{"formula": "U2NaCsO7", "sg": "P4/mmm", "xc": "r2SCAN shifted to the HSE06 gap", "direct optical absorption onset E_onset at 1 μm⁻¹ [eV]": 4.44, "theoretical absorption onset relative to the band gap [eV]": 0.87, "direct optical absorption onset E_onset at 10 μm⁻¹ [eV]": 4.55, "coefficient of direct absorption for 589 nm light [per μm]": 0.00, "η_max of an ideal 0.5 μm thick solar cell (direct transitions only) [%]": 0.0}
{"formula": "ZrSrTeO6", "sg": "P312", "xc": "r²SCAN", "bulk elastic modulus [GPa]": 95}
{"formula": "MgY3N", "sg": "Cmmm", "xc": "r²SCAN", "plasma energy [eV]": 1.62, "root mean square (RMS) electron velocity on the Fermi surface [×10⁵ m/s]": 1.94, "bulk resistivity × electron mean free path [×10⁻¹⁶ Ω m²]": 41.7, "minimum plasma energy ħω_p [eV]": 1.13, "largest principal plasma frequency [eV]": 1.96, "resistivity–mean free path product along the best axis [×10⁻¹⁶ Ω m²]": 28.8}
{"formula": "In5CuLa6", "sg": "Cmmm", "xc": "r²SCAN", "5s orbital population per In atom (occupied states)": 1.2, "In 5s-band center vs. E_F (occupied states) [eV]": -5.32, "5p orbital population per In atom (occupied states)": 2.0, "In 5p-band center vs. E_F (occupied states) [eV]": -1.39}
{"formula": "NbZr3C2N2", "sg": "R-3m", "xc": "r²SCAN", "Nb-site V_zz [×10²¹ V/m²]": -1.98, "asymmetry parameter of the electric field gradient at Nb": 0.00, "absolute value of the nuclear quadrupole coupling constant of niobium [MHz]": 15.3, "highest nuclear quadrupole resonance frequency of niobium [MHz]": 2.55, "C-site V_zz [×10²¹ V/m²]": 0.12, "asymmetry parameter of the electric field gradient at C": 0.00}
{"formula": "MnSbS2", "sg": "R-3m", "xc": "r²SCAN", "mean Bader atomic volume of manganese [Å^3]": 9.8, "mean Bader atomic volume of antimony [Å^3]": 29.2, "mean Bader atomic volume of sulfur [Å^3]": 23.4}
{"formula": "HoPrS3", "sg": "Cmcm", "xc": "HSE06", "remark": "4f levels left out", "theoretical smallest direct gap [eV]": 1.96}
{"formula": "CsTi3Si2O25P6", "sg": "C2/c", "xc": "r2SCAN+U", "bulk elastic modulus [GPa]": 53}
{"formula": "Au3CaSb", "sg": "P2_1/c", "xc": "r²SCAN", "mean net atomic charge of Ca from Bader analysis [e]": 1.44, "mean net atomic charge of Au from Bader analysis [e]": -0.54, "mean net atomic charge of Sb from Bader analysis [e]": 0.19}
{"formula": "CsTl2ZnBr5", "sg": "I4/mcm", "xc": "r2SCAN shifted to the HSE06 gap + spin-orbit coupling", "ordinary refractive index at 589 nm": 2.15, "refractive index n_c at 589 nm": 2.09}
{"formula": "Ag3AsS3", "sg": "R3c", "xc": "r2SCAN shifted to the HSE06 gap", "theoretical absorption onset relative to the band gap [eV]": 0.67, "direct optical absorption onset E_onset at 10 μm⁻¹ [eV]": 3.01, "coefficient of direct absorption for 589 nm light [per μm]": 0.00, "η_max of an ideal 0.5 μm thick solar cell (direct transitions only) [%]": 7.4}
{"formula": "C23H34O3", "sg": "P1", "xc": "r2SCAN+rVV10", "effective mass of electrons [m₀]": 22.00}
{"formula": "Mg8Ir2Zn", "sg": "C2/m", "xc": "r²SCAN", "plasma energy [eV]": 4.30, "root mean square (RMS) electron velocity on the Fermi surface [×10⁵ m/s]": 7.32, "bulk resistivity × electron mean free path [×10⁻¹⁶ Ω m²]": 20.2, "minimum plasma energy ħω_p [eV]": 3.43, "largest principal plasma frequency [eV]": 4.95, "resistivity–mean free path product along the best axis [×10⁻¹⁶ Ω m²]": 15.3}
{"formula": "InZnNb4C2", "sg": "P-6m2", "xc": "r²SCAN", "mean Bader atomic volume of niobium [Å^3]": 14.2, "mean Bader atomic volume of zinc [Å^3]": 19.1, "mean Bader atomic volume of indium [Å^3]": 23.0, "mean Bader atomic volume of carbon [Å^3]": 11.3}
{"formula": "V2CuSrO7", "sg": "Pnma", "xc": "r²SCAN", "hole effective mass along the b axis [m₀]": 15, "effective hole mass along the crystallographic c axis [m₀]": 28}
{"formula": "In2NiPbO6", "sg": "R3", "xc": "r2SCAN+U", "mean net atomic charge of Pb from Bader analysis [e]": 2.07, "mean net atomic charge of Ni from Bader analysis [e]": 1.36, "mean net atomic charge of In from Bader analysis [e]": 1.96, "mean net atomic charge of O from Bader analysis [e]": -1.22}